Calculated properties

H|Ge1Si1|H at +0.02% strain with 8.5×10¹² holes per cm²
functional: our DFT code (LDA, charged gate)
energy-gap Stark shift: 11 meV

Br|Si3|CN at +1.5% strain with 17×10¹² holes per cm²
functional: Quantum ESPRESSO (PBE, charged gate)
energy-gap Stark shift: 21 meV
capacitance-equivalent oxide thickness: 1.38 nm

H–Si₆–CH₃ slab at −2.5% strain and an electron doping level of 1.2×10¹³ cm⁻²
functional: Quantum ESPRESSO (PBE, charged gate)
energy-gap Stark shift: -99 meV
gate voltage V_g: 1.74 V
capacitance-equivalent oxide thickness: 1.77 nm